Calculated properties

We ran HSE06 on r²SCAN geometries on an In atom (bonded to 6 O at 2.14 to 2.35 Å) in non-crystalline InGaZnO4 formed by cooling at 3 kelvin per picosecond (pristine structure from quench run 4) (remark: such values missed their lab check, which had only other elements; a learned potential made the glass) and found that its ¹¹⁵In quadrupolar coupling constant C_Q is 162 MHz.